According to DFT (PBEsol), Bi substituting for S (site 4 of 5) in a sheet of W2MoS5Se (1 in 15) (remark: doubtful) has an ionization potential of 5.59 eV. At the DFT (PBE) level, the (11-20) surface of Cd2AsBr in P3m1 (8.3 Å film) shows an ionization potential of 4.90 eV. According to PBE0@PBE, the NaKTe(001) surface in Pnma, no. 62 (9.4 Å thick) has an ionization potential of 4.41 eV. According to DFT (PBEsol), the AgO₄I(100) surface in I4̄2m, no. 121 (13.0 Å thick) has an ionization potential of 6.74 eV. At the DFT (PBEsol) level, a sheet of AlGa2N3 in Fmm2 (3 layers) shows an ionization potential of 5.66 eV. At the MS2 level, the (010) surface of B4N3P in Cm (4.1 Å film) shows an ionization potential of 6.26 eV. According to WC, the GaIn₂As₂Sb(112̄0) surface in P3m1, no. 156 (6.5 Å thick) has an ionization potential of 4.84 eV. According to RPBE, the ordered AlP₀.₅As₀.₅(112̄0) surface in R3m, no. 160 (11.8 Å thick) has an ionization potential of 5.43 eV. According to PBE+D3(BJ), the (11-20) surface of InAlN2 in P3m1 (5.0 Å film) has an ionization potential of 5.12 eV. At the DFT (PBE) level, the AlGaNP(112̄0) surface in P3m1, no. 156 (5.3 Å thick) shows an ionization potential of 5.44 eV. At the PBE+D3(BJ) level, a freestanding sheet of BiSbTe₃ in P2₁/m, no. 11 (1L) shows an ionization potential of 5.11 eV. At the DFT (PBE) level, the KF(001) surface in Fm3̄m, no. 225 (8.1 Å thick) shows an ionization potential of 5.97 eV. In the lab, KF (Fm-3m) shows an ionisation energy of 10.44 eV (photoelectric threshold).